Computed values

Calculations on NaRhH₃ in Pm-3m, No. 221 with DFT (r2SCAN) yield a density of 4.97 g/cm^3, an E_hull (compound itself excluded from the hull) of -52 meV/atom, an atomisation energy per atom of 3.04 eV atom⁻¹ and an electronic DOS g(E_F) of 0.13 per eV per atom.
With DFT (r2SCAN), we obtain for Li2CaCu2As2 in R-3m a density of 4.68 g/cm^3, an E_hull (compound itself excluded from the hull) of -10 meV/atom, an atomisation energy per atom of 3.44 eV atom⁻¹ and an electronic DOS g(E_F) of 0.12 per eV per atom.
With DFT (r2SCAN), we obtain for TaIr in P4/mmm a density of 19.58 g/cm^3, an E_hull (compound itself excluded from the hull) of 1 meV/atom, an atomisation energy per atom of 8.19 eV atom⁻¹ and an electronic DOS g(E_F) of 0.68 per eV per atom.
With DFT (r2SCAN), we obtain for Na₄Be₄AsP₃ in P-6m2, No. 187 a density of 2.35 g/cm^3, an E_hull (compound itself excluded from the hull) of 6 meV/atom and an atomisation energy per atom of 3.28 eV atom⁻¹.
Calculations on monoclinic zirconium(IV) oxide in P2₁/c, No. 14 with DFT (r2SCAN) yield a density of 5.78 g/cm^3, an E_hull (compound itself excluded from the hull) of -364 meV/atom and an atomisation energy per atom of 7.53 eV atom⁻¹. Experiment gives it a density of 5.69 g/cm³ (baddeleyite, specific gravity of pigment) and a cohesive energy of 7.562 eV per atom (monoclinic, 0 K).
With r²SCAN+rVV10, we obtain for Ba2TaO3N in I4mm a density of 7.59 g/cm^3 and an atomisation energy per atom of 6.47 eV atom⁻¹.
With DFT (r2SCAN), we obtain for Sc₂WAlC₂ in P6₃/mmc, No. 194 a density of 6.32 g/cm^3, an atomisation energy per atom of 6.34 eV atom⁻¹ and an electronic DOS g(E_F) of 0.27 per eV per atom.
With rev-vdW-DF2, we obtain for PbSnSeS in P4/nmm, No. 129 a density of 6.73 g/cm^3, an E_hull (compound itself excluded from the hull) of 22 meV/atom and an electronic DOS g(E_F) of 0.01 per eV per atom.
Calculations on AgZnMoO₄(OH) in Pnma, No. 62 with r²SCAN+rVV10 yield a density of 5.34 g/cm^3, an E_hull (compound itself excluded from the hull) of 10 meV/atom and an atomisation energy per atom of 4.60 eV atom⁻¹.
With DFT (r2SCAN), we obtain for Ag₃Ga in Pmmn, No. 59 a density of 9.66 g/cm^3, an E_hull (compound itself excluded from the hull) of 24 meV/atom, an atomisation energy per atom of 2.85 eV atom⁻¹ and an electronic DOS g(E_F) of 0.31 per eV per atom.
Calculations on K₂PdH₅ in P4/mmm, No. 123 with r²SCAN+rVV10 yield a density of 2.45 g/cm^3, an E_hull (compound itself excluded from the hull) of 3 meV/atom and an atomisation energy per atom of 2.56 eV atom⁻¹.
With DFT (r2SCAN), we obtain for Hg₆In₅ in P4/mmm, No. 123 a density of 10.24 g/cm^3, an atomisation energy per atom of 1.32 eV atom⁻¹ and an electronic DOS g(E_F) of 0.37 per eV per atom.
Calculations on RbLuF₄ in Pmma, No. 51 with DFT (r2SCAN) yield a density of 5.23 g/cm^3 and an atomisation energy per atom of 5.36 eV atom⁻¹.
With DFT-PBEsol, we obtain for Sc2CuAl3 in R-3m a density of 3.86 g/cm^3 and an electronic DOS g(E_F) of 0.76 per eV per atom.
Calculations on SrNb₂O₅ in I4₁/amd, No. 141 with DFT-PBEsol yield a density of 5.98 g/cm^3 and an electronic DOS g(E_F) of 0.26 per eV per atom.
With DFT (r2SCAN), we obtain for K₃Nb₃W₂O₁₅ in Cmm2, No. 35 a density of 5.39 g/cm^3, an E_hull (compound itself excluded from the hull) of -2 meV/atom and an atomisation energy per atom of 6.14 eV atom⁻¹.